DFT results

rev-vdW-DF2 run on α-cristobalite SiO2(101) with 4.9 single silanols per nm², band of the umbrella of CH3 bonded to Si (3 modes per cell) at the reacting site before the step O-SiMe3* + GaMe3 → O-GaMe2* + SiMe4 (earlier: SiMe3(NMe2) binds at O-H and loses NMe2 as HNMe2), 1.6 nm² cell (remark: not checked against measurements) finished: out-of-plane IR intensity per cell = 16 km/mol